First-principles data

hydroxylated α-Al2O3(0001) slab carrying 15.3 bridging OH groups per square nanometer of surface, C atom (in a molecule with no bond to the surface; bonded to O and 2 C; one of 2 alike) of intact adsorbed acetylacetone (enol), areal coverage of 0.73 per square nanometer by r²SCAN ΔSCF on r²SCAN+rVV10 geometries (remark: not checked against measurements; less sure, as electrons probably drifted into a level that the hole pulls down) → core-level C 1s binding-energy shift relative to C bonded to O and 2 C in gaseous Hacac, C-O 1.25 Å, C-C 1.43 to 1.50 Å -0.91 eV, final-state (screening) part of the C 1s shift (relative to C bonded to O and 2 C in gaseous Hacac, C-O 1.25 Å, C-C 1.43 to 1.50 Å) -0.95 eV